First-principles data

crystal & space group & method & remark & mean electron effective mass [m_e] \\
\hline
DyNi2O6 & P-31m & PBEsol+U & doubtful: the gap is so narrow that the bands may be inverted & 7.23 \\
BaCa2Pb3S6 & C2/m & r2SCAN meta-GGA & - & 0.33 \\
Si$_3$GeS$_6$Se$_2$ & P1 & DFT-LDA & - & 0.94 \\
KNaO & R3m & TASK & - & 0.51 \\
ThMgI$_6$ & P-31m & rVV10 & doubtful & 1.07 \\
Hf$_2$ZrS$_2$Se$_4$ & P3m1 & rVV10 & - & 0.61 \\
K$_6$Fr$_2$Te$_3$Se & Fmm2 & MN15-L & - & 0.31 \\
SnZn$_2$Se$_4$ & I-42m & GGA-PBEsol & - & 0.11 \\
MgSiO$_3$ & Pmma & rev-vdW-DF2 & - & 0.42 \\
ordered GeSe$_{0.5}$Te$_{0.5}$ & R3m & TASK & - & 0.23 \\
Tl$_2$SnSe$_2$O$_8$ & R-3m & WC & - & 0.52 \\
AlIrOsHf & F-43m & GGA-PBEsol & doubtful: the gap is so narrow that the bands may be inverted & 0.35 \\
ZnHgMgS$_3$ & Cm & GGA-PBEsol & - & 0.16 \\
anti-Ruddlesden-Popper Sr4Sb2O & I4/mmm & HSE06 hybrid DFT & - & 0.23 \\
Zn$_3$MgSi$_2$O$_8$ & Cm & r2SCAN+D4 & - & 0.33 \\
AlTlBeSe$_4$ & I-4 & DFT-LDA & - & 0.13 \\
SrAl2S4 & I422 & SG4 & - & 0.46 \\
CoSiO$_3$ & Pmma & r2SCAN+rVV10 & - & 2.12 \\
RuTiLiSb & F-43m & optPBE-vdW & - & 0.90 \\
CaKP & P4/nmm & GGA-PBEsol & - & 0.30 \\
BiY$_3$Ba$_4$O$_{10}$ & P1 & GGA-PBEsol & - & 0.99 \\
ordered CdTe$_{0.25}$Se$_{0.75}$ & P-43m & GGA-PBEsol & - & 0.04 \\
Na2MoF5 & P4/mmm & r2SCAN meta-GGA & not the ground state & 0.63 \\
Pb2Sn3HgS6 & Cm & rVV10 & - & 0.23 \\
MoScN$_3$ & Ama2 & rev-vdW-DF2 & - & 1.00 \\
HgLi$_2$SiSe$_4$ & I-4 & GGA-PBEsol & - & 0.25 \\
AuSr$_2$O$_2$Br & R-3m & GGA-PBEsol & - & 0.60 \\
BeBa$_3$N$_2$O & P4/mmm & TPSS & - & 0.51 \\
B$_3$NP$_2$ & Imm2 & AM05 & - & 0.38 \\
WMgO$_4$ & I4$_1$/a & LDA+U & - & 1.18 \\
GaAlAsSb & Cc & r2SCAN meta-GGA & - & 0.18 \\
Pb$_3$ZrSr$_4$O$_{12}$ & P-1 & GGA-PBEsol & - & 0.58 \\